Computed values

compound & space group & system & observed & theory & result \\
\hline
In$_{5}$Mg$_{7}$ & C2/m, no. 12 & (31$\bar{3}$) face & - & r2SCAN & surface energy σ 0.5 J m⁻² \\
orthorhombic H$_{2}$Sr & - & - & cohesive energy 2.69 eV per atom, formation enthalpy -180.5 kJ/mol, or -0.6236 eV/atom (298 K) & the RPA on formation and cohesion (on r2SCAN's orbitals) & cohesive energy E$_{coh}$ from ACFDT-RPA 2.71 eV/atom; ΔE$_{f}$^RPA -0.65 eV/atom \\
F$_{2}$Mg$_{3}$O$_{4}$Si & Pnma, no. 62 & - & - & r2SCAN & shear modulus μ 73 GPa; Young modulus 183 GPa \\
Mn2FeB2 & P4/mbm & (201) surface & - & r2SCAN & surface energy σ 2.6 J m⁻² \\
HfSb & Cmcm, no. 63 & - & - & rev-vdW-DF2 & magnetic moment 0.0 μ_B/atom \\
Co$_{4}$Fe & I4/m, no. 87 & - & - & the RPA on formation and cohesion (on r2SCAN's orbitals) & cohesive energy E$_{coh}$ from ACFDT-RPA 4.21 eV/atom \\
NiAs-type ScTe & P6$_{3}$/mmc, no. 194 & - & density 5.65 g/cm³ (hexagonal, 298 K) & PBEsol & density 5.84 g/cm³; formation energy with respect to competing phases -22 meV/atom; DOS at the Fermi level 0.79 per eV per atom \\
O$_{4}$RuTa & I4$_{1}$md, no. 109 & (110) face & - & r2SCAN & WF 6.3 eV \\
calcium ferrite-type Al$_{2}$CaO$_{4}$ & Pnma, no. 62 & - & Al2CaO4 (orthorhombic): density 2.98 g/cm³ (single crystal) & r2SCAN & density 3.99 g/cm³; formation energy with respect to competing phases 32 meV/atom; cohesive energy 6.24 eV/atom \\
Cu$_{2}$O$_{5}$Sr$_{2}$ & Pna2$_{1}$, no. 33 & (110) face & - & r2SCAN+U+rVV10 & ionisation energy 4.2 eV \\
Al$_{5}$FeMn$_{4}$ & P4/mmm, no. 123 & - & - & r2SCAN & formation energy -0.3 eV/atom \\
Al$_{2}$O$_{6}$Sr$_{3}$ & I4/mmm, no. 139 & - & - & AFQMC on cohesion (with the RPA's size correction) & cohesive energy from auxiliary-field quantum Monte Carlo 5.784 eV/atom; relative correlation contribution to the cohesive energy 32 % \\